First-principles data

| formula | space group | case | method | result |
|---|---|---|---|---|
| La2AsTe | R-3m | - | PBEsol | lowest zone-centre optic mode frequency (negative when imaginary) 101.8 cm⁻¹ |
| 2H-CuScO2 | - | -2% uniaxial strain along [1-100] | PBEsol | lowest zone-centre optic mode frequency (negative when imaginary) 50.56 cm⁻¹; average ε∞ 6.144; isotropically averaged refractive index n(λ → ∞) 2.479 |